DFT results

monoclinic HfO2 [P21/c], Br on O's site, charge +2, spin 1/2, on the O site with 3 Hf at a mean 2.08 Å, about C1 symmetry, nucleus: Hf with 7 O at 2.06 to 2.31 Å and 1 Br at 2.86 Å, 2.17 Å from the atom with the most spin / DFT-HSE06 (remark: this charge is never the stable one; the isotropic part lacks core polarization) / ¹⁷⁷Hf principal hyperfine coupling constant (smallest in magnitude) -11.1 MHz / ¹⁷⁷Hf principal hyperfine coupling constant (middle by magnitude) -11.8 MHz / principal component of A(¹⁷⁷Hf) with the largest absolute value -12.9 MHz